DFT results

| formula | system | method | remark | result |
|---|---|---|---|---|
| wurtzite GaN containing 4.17 at.% gadolinium relative to total cations | zero stress, single Ga$_{46}$Gd$_2$N$_{48}$ SQS, monodomain state | r²SCAN+rVV10 | this method missed its lab check | piezoelectric constant d33 3.3 pm/V; piezoelectric constant d31 -1.7 pm/V; piezoelectric constant d15 -3.7 pm/V; piezoelectric constant d33,f of a clamped film (along c) 2.37 pm/V |
| Be,O-codoped wurtzite Al$_{0.67}$Sc$_{0.33}$N with 8.33% of the cation sites occupied by Be and 8.33% of the anion sites by O | zero stress, single Al$_{28}$Sc$_{16}$Be$_4$N$_{44}$O$_4$ SQS, monodomain state | DFT-PBEsol | the same calculation in r2SCAN+rVV10 missed its lab check; uncertain, as one strain is very soft; functionals disagree widely | piezoelectric constant d33 29.7 pm/V |
| wurtzite Al$_{0.83}$Sc$_{0.17}$N containing 16.7 at.% lutetium relative to total cations | zero stress, single Al$_{32}$Sc$_8$Lu$_8$N$_{48}$ SQS, monodomain state | hybrid DFT (HSE06) | the same calculation in r2SCAN+rVV10 missed its lab check | piezoelectric constant d33 18.8 pm/V; piezoelectric constant d31 -7.2 pm/V; piezoelectric constant d15 -2.9 pm/V; piezoelectric constant d33,f of a clamped film (along c) 10.37 pm/V |
| wurtzite AlN containing 8.33 at.% lutetium relative to total cations | zero stress, single Al$_{44}$Lu$_4$N$_{48}$ SQS, monodomain state | r²SCAN+rVV10 | this method missed its lab check | piezoelectric constant d33 7.3 pm/V; piezoelectric constant d31 -2.9 pm/V; piezoelectric constant d15 -2.7 pm/V; piezoelectric constant d33,f of a clamped film (along c) 5.17 pm/V |
| O-doped wurtzite Al$_{0.83}$Sc$_{0.17}$N with O on 6.25% of anion sites and charge-compensating vacancies on 2.08% of cation sites | zero stress, single Al$_{39}$Sc$_8$N$_{45}$O$_3$ SQS, monodomain state | DFT (r2SCAN) | the same calculation in r2SCAN+rVV10 missed its lab check | piezoelectric constant d33 12.2 pm/V; piezoelectric constant d31 -4.4 pm/V; piezoelectric constant d15 -2.5 pm/V; piezoelectric constant d33,f of a clamped film (along c) 8.24 pm/V |
| polar orthorhombic (Pca21) ZrO$_2$ with Sr on 3.12% of the cation sites and W on 3.12% of the cation sites | at zero stress, single quasirandom Zr$_{30}$SrWO$_{64}$ supercell without domain walls, tensor axes: 1 long axis, 3 along P (P = 0 in fluorite) | DFT (r2SCAN) | not checked against measurements | piezoelectric constant d33 -2.5 pm/V; piezoelectric constant d31 -8.5 pm/V; piezoelectric constant d32 -2.6 pm/V; piezoelectric constant d15 -5.7 pm/V; piezoelectric constant d24 9.2 pm/V; piezoelectric constant d33,f of a clamped film (along c) -5.28 pm/V |
| vacancy-compensated Sr-doped Pca2₁ Hf$_{0.5}$Zr$_{0.5}$O$_2$, Sr on 6.25% of cation sites and vacancies on 3.12% of O sites | at zero stress, single quasirandom Hf$_{15}$Zr$_{15}$Sr$_2$O$_{62}$ supercell without domain walls, tensor axes: 1 long axis, 3 along P (P = 0 in fluorite) | DFT-PBEsol | not checked against measurements | piezoelectric constant d33 -2.4 pm/V; piezoelectric constant d31 -1.0 pm/V; piezoelectric constant d32 -3.9 pm/V; piezoelectric constant d15 -3.8 pm/V; piezoelectric constant d24 7.0 pm/V; piezoelectric constant d33,f of a clamped film (along c) -4.04 pm/V |
| polar orthorhombic (Pca21) HfO$_2$ with La on 3.12% of the cation sites and Nb on 3.12% of the cation sites | at zero stress, single quasirandom Hf$_{30}$LaNbO$_{64}$ supercell without domain walls, tensor axes: 1 long axis, 3 along P (P = 0 in fluorite) | hybrid DFT (HSE06) | not checked against measurements | piezoelectric constant d33 -1.8 pm/V; piezoelectric constant d31 -5.5 pm/V; piezoelectric constant d32 -1.3 pm/V; piezoelectric constant d15 -4.1 pm/V; piezoelectric constant d24 6.1 pm/V; piezoelectric constant d33,f of a clamped film (along c) -3.55 pm/V |
| polar orthorhombic (Pca21) ZrO$_2$ with Ge on 3.12% of the cation sites and Ti on 3.12% of the cation sites | at zero stress, single quasirandom Zr$_{30}$GeTiO$_{64}$ supercell without domain walls, tensor axes: 1 long axis, 3 along P (P = 0 in fluorite) | r²SCAN+rVV10 | not checked against measurements | piezoelectric constant d33 -2.9 pm/V; piezoelectric constant d31 -7.0 pm/V; piezoelectric constant d32 -3.7 pm/V; piezoelectric constant d15 -6.6 pm/V; piezoelectric constant d24 11.3 pm/V; piezoelectric constant d33,f of a clamped film (along c) -5.62 pm/V |
| wurtzite AlN with compensating vacancies on 4.17% of the cation sites and compensating vacancies on 4.17% of the N sites | stress-free, Al46N46 cell, single domain | hybrid DFT (HSE06) | - | piezoelectric constant d33 6.5 pm/V; piezoelectric constant d31 -2.5 pm/V; piezoelectric constant d15 -2.4 pm/V; piezoelectric constant d33,f of a clamped film (along c) 4.93 pm/V |
| Pca2_1 HfO$_2$:(La,Al) with 6.25% La and 6.25% Al on the cation sublattice and 3.12% charge-compensating V_O on the O sublattice | at zero stress, single quasirandom Hf$_{28}$La$_2$Al$_2$O$_{62}$ supercell without domain walls, tensor axes: 1 long axis, 3 along P (P = 0 in fluorite) | r²SCAN+rVV10 | not checked against measurements; the polar phase is strongly distorted | piezoelectric constant d33 -2.4 pm/V; piezoelectric constant d31 -1.2 pm/V; piezoelectric constant d32 -3.9 pm/V; piezoelectric constant d15 -2.6 pm/V; piezoelectric constant d24 11.5 pm/V; piezoelectric constant d33,f of a clamped film (along c) -4.02 pm/V |
| wurtzite AlN with Ca on 8.33% of the cation sites and V on 4.17% of the cation sites | stress-free, one quasi-random Al42Ca4V2N48 cell, single domain | DFT-PBEsol | the same calculation in r2SCAN+rVV10 missed its lab check | piezoelectric constant d33 8.9 pm/V; piezoelectric constant d31 -3.6 pm/V; piezoelectric constant d15 -3.5 pm/V; piezoelectric constant d33,f of a clamped film (along c) 5.95 pm/V |
| Pca2_1 HfO$_2$:(Gd,Ti) with 6.25% Gd and 3.12% Ti on the cation sublattice and 1.56% charge-compensating V_O on the O sublattice | at zero stress, single quasirandom Hf$_{29}$Gd$_2$TiO$_{63}$ supercell without domain walls, tensor axes: 1 long axis, 3 along P (P = 0 in fluorite) | hybrid DFT (HSE06) | not checked against measurements | piezoelectric constant d33 -2.1 pm/V; piezoelectric constant d31 -9.3 pm/V; piezoelectric constant d32 -1.7 pm/V; piezoelectric constant d15 -7.0 pm/V; piezoelectric constant d24 5.5 pm/V; piezoelectric constant d33,f of a clamped film (along c) -4.37 pm/V |
| vacancy-compensated Yb-doped Pca2₁ ZrO$_2$, Yb on 6.25% of cation sites and vacancies on 1.56% of O sites | at zero stress, single quasirandom Zr$_{30}$Yb$_2$O$_{63}$ supercell without domain walls, tensor axes: 1 long axis, 3 along P (P = 0 in fluorite) | DFT (r2SCAN) | not checked against measurements | piezoelectric constant d33 -1.6 pm/V; piezoelectric constant d31 -2.6 pm/V; piezoelectric constant d32 -3.1 pm/V; piezoelectric constant d15 -3.0 pm/V; piezoelectric constant d24 8.9 pm/V; piezoelectric constant d33,f of a clamped film (along c) -3.33 pm/V |
| orthorhombic (oIII, Pca2_1) Hf$_{0.5}$Zr$_{0.5}$O$_2$ with 4.69% of its oxygen sites left vacant without charge compensation | at zero stress, single quasirandom Hf$_{16}$Zr$_{16}$O$_{61}$ supercell without domain walls, tensor axes: 1 long axis, 3 along P (P = 0 in fluorite) | DFT (r2SCAN) | not checked against measurements | piezoelectric constant d33 -4.0 pm/V; piezoelectric constant d31 -2.2 pm/V; piezoelectric constant d32 -1.9 pm/V; piezoelectric constant d15 -2.6 pm/V; piezoelectric constant d24 7.4 pm/V; piezoelectric constant d33,f of a clamped film (along c) -5.33 pm/V |
| wurtzite GaN with Be on 2.08% of the cation sites and O on 2.08% of the anion sites | stress-free, one quasi-random Ga47BeN47O cell, single domain | DFT-PBEsol | the same calculation in r2SCAN+rVV10 missed its lab check | piezoelectric constant d33 2.7 pm/V; piezoelectric constant d31 -1.3 pm/V; piezoelectric constant d15 -2.7 pm/V; piezoelectric constant d33,f of a clamped film (along c) 2.04 pm/V |
| lithium- and gallium-codoped wurtzite ZnO, with 8.33% and 8.33% of cation sites occupied, respectively | zero stress, single Zn$_{40}$Li$_4$Ga$_4$O$_{48}$ SQS, monodomain state | r²SCAN+rVV10 | this method missed its lab check | piezoelectric constant d33 13.8 pm/V; piezoelectric constant d31 -6.6 pm/V; piezoelectric constant d15 -13.7 pm/V; piezoelectric constant d33,f of a clamped film (along c) 6.85 pm/V |
| magnesium- and hafnium-codoped wurtzite AlN, with 16.7% and 16.7% of cation sites occupied, respectively | zero stress, single Al$_{32}$Mg$_8$Hf$_8$N$_{48}$ SQS, monodomain state | DFT (LDA) | the same calculation in r2SCAN+rVV10 missed its lab check | piezoelectric constant d33 20.8 pm/V; piezoelectric constant d31 -7.5 pm/V; piezoelectric constant d15 -3.3 pm/V; piezoelectric constant d33,f of a clamped film (along c) 11.94 pm/V |
| HfO$_2$ in the polar orthorhombic Pca2_1 structure with Ce replacing 6.25% of the cations, the dopants filling adjacent (001) cation planes of the polar phase in turn | no applied stress, Hf$_{30}$Ce$_2$O$_{64}$ model cell, single-domain crystal, axis convention: 1 the longest axis, 3 parallel to P on the fluorite-referenced branch | DFT (r2SCAN) | not checked against measurements | piezoelectric constant d33 -1.9 pm/V; piezoelectric constant d31 -3.8 pm/V; piezoelectric constant d32 -1.7 pm/V; piezoelectric constant d15 -3.0 pm/V; piezoelectric constant d24 6.7 pm/V; piezoelectric constant d33,f of a clamped film (along c) -3.49 pm/V |
| wurtzite Al$_{0.67}$Sc$_{0.33}$N containing 12.5 at.% gadolinium relative to total cations | zero stress, single Al$_{26}$Sc$_{16}$Gd$_6$N$_{48}$ SQS, monodomain state | DFT (r2SCAN) | the same calculation in r2SCAN+rVV10 missed its lab check | piezoelectric constant d33 26.0 pm/V; piezoelectric constant d31 -10.0 pm/V; piezoelectric constant d15 -2.7 pm/V; piezoelectric constant d33,f of a clamped film (along c) 13.04 pm/V |
| magnesium- and silicon-codoped wurtzite Al$_{0.67}$Sc$_{0.33}$N, with 4.17% and 4.17% of cation sites occupied, respectively | zero stress, single Al$_{28}$Sc$_{16}$Si$_2$Mg$_2$N$_{48}$ SQS, monodomain state | DFT-PBEsol | the same calculation in r2SCAN+rVV10 missed its lab check | piezoelectric constant d33 30.0 pm/V; piezoelectric constant d31 -10.8 pm/V; piezoelectric constant d15 -2.8 pm/V; piezoelectric constant d33,f of a clamped film (along c) 14.46 pm/V |
| beryllium- and titanium-codoped wurtzite GaN, with 16.7% and 16.7% of cation sites occupied, respectively | zero stress, single Ga$_{32}$Be$_8$Ti$_8$N$_{48}$ SQS, monodomain state | r²SCAN+rVV10 | this method missed its lab check | piezoelectric constant d33 5.2 pm/V; piezoelectric constant d31 -1.9 pm/V; piezoelectric constant d15 -1.5 pm/V; piezoelectric constant d33,f of a clamped film (along c) 3.81 pm/V |
| Hf-doped wurtzite Al$_{0.67}$Sc$_{0.33}$N with Hf on 6.25% of cation sites and charge-compensating vacancies on 2.08% of cation sites | zero stress, single Al$_{28}$Sc$_{16}$Hf$_3$N$_{48}$ SQS, monodomain state | hybrid DFT (HSE06) | the same calculation in r2SCAN+rVV10 missed its lab check | piezoelectric constant d33 28.0 pm/V; piezoelectric constant d31 -9.8 pm/V; piezoelectric constant d15 -1.8 pm/V; piezoelectric constant d33,f of a clamped film (along c) 14.43 pm/V |
| wurtzite ZnO containing 25 at.% magnesium relative to total cations | zero stress, single Zn$_{36}$Mg$_{12}$O$_{48}$ SQS, monodomain state | hybrid DFT (HSE06) | the same calculation in r2SCAN+rVV10 missed its lab check | piezoelectric constant d33 11.6 pm/V; piezoelectric constant d31 -5.4 pm/V; piezoelectric constant d15 -9.4 pm/V; piezoelectric constant d33,f of a clamped film (along c) 6.24 pm/V |